Simulation summary

a fit to the RPA's screening (on r2SCAN's bands) predicts that Bi$_3$TaO$_7$ (P$\bar{1}$) has a range-separation parameter of the model dielectric function of 1.31 Å⁻¹.
r2SCAN predicts that Ag$_2$CdZn$_3$In$_2$S$_8$ (P1) has a magnetic moment of 0.00 Bohr magnetons per atom.